DFT results

At the r2SCAN+rVV10 level, Zn2MgO3 in Cmc21, #36 shows an average volume per atom of 11.7 A^3/atom.
At the HSE06 level, Cu2CdSnSe2S2 in Fmm2 shows a calculated minimum direct band gap of 0.86 eV and a calculated band gap including spin-orbit coupling of 0.82 eV.
At the r2SCANh level, SnGa8Cd7P8S8 in P1, #1 shows a calculated VBM–CBM gap of 1.47 eV.
According to an optimally tuned hybrid (PBE-based, with a spin-orbit correction), In5Lu6SbO18 in Cm, #8 has a calculated lowest direct band gap minus fundamental band gap from the optimally tuned hybrid of 0.32 eV.
At the HSE06 level, RuSbS in P21/c, #14 shows a hole Fermi surface complexity factor (HSE06) of 2.1, a smallest principal hole effective mass (HSE06) of 0.42 m0, a m_h* in the heaviest direction (HSE06) of 1.61 m0, a smallest HSE06-calculated vertical energy distance from the hole band to the next band near the VB edge of 0.05 eV, an assured p-type complexity factor at the HSE06 level of 2.1 and an assured hole DOS mass m_dh calculated with the HSE06 hybrid functional of 1.06 m0.
At the r2SCAN level, the (210) surface of Mg3TiO4 in Pm-3m shows a surface formation energy of 1.34 J/m2.
According to HSE06, Hf2Ba3O7 in I4/mmm, #139 has a HSE06 conduction-band complexity factor of 2, a smallest principal electron effective mass (HSE06) of 0.47 m0, a largest principal electron effective mass (HSE06) of 5.44 m0, a minimum vertical separation between the two lowest conduction bands near the CBM (HSE06) of 0.03 eV, an assured N_v*K* for electrons (HSE06) of 2 and an assured m*_DOS,e (HSE06) of 1.06 m0.
According to r2SCAN, Pd21Mn11 in P4/mmm, #123 has an average volume per atom of 14.8 A^3/atom.
At the r2SCAN level, the (103) surface of tetragonal SrTiO3 in I4/mcm shows a surface formation energy of 1.25 J/m2.
At the the study of adsorption in HSE06 (starting from r2SCAN's structures) level, the (021) surface of ZrGeSi in Cmcm shows an E_ads of CO (HSE06) of -0.901 eV.
At the r2SCAN level, Ac3Mg2Au3In in Amm2 shows a D_calc of 9.67 g/cm^3, an energy above the lowest-energy combination of other phases of -5 meV/atom, an E_coh per atom of 3.70 eV/atom and a DOS(E_F) of 0.69 per eV per atom.
At the r2SCAN level, Al2Fe6B in P-62m, #189 shows a calculated VBM–CBM gap of 0.00 eV.
At the r2SCAN level, sillenite-type AlBi12O20 shows a magnetization M of 0.00 μB/atom.
At the r2SCAN+rVV10 level, a neutral vacant tellurium site in InZnAsTe in Pmn21, #31 (under tellurium-rich conditions) shows a formation enthalpy of 3.15 eV.
At the HSE06 level, Sc2Ra3O6 in I4/mmm, #139 shows a calculated VBM–CBM gap of 3.26 eV.
At the r2SCAN level, Mn6Co5Ge in Cmmm shows a majority-minus-minority spin polarisation of the current of 75 %, a minimum directional plasma frequency of 3.03 eV, a highest Drude plasma frequency along any direction of 3.18 eV, a ρλ of 17.5 10⁻¹⁶ Ω m², a resistivity × electron MFP, best axis of 16.1 10⁻¹⁶ Ω m² and a ρ_0λ along the worst transport axis of 20.6 10⁻¹⁶ Ω m².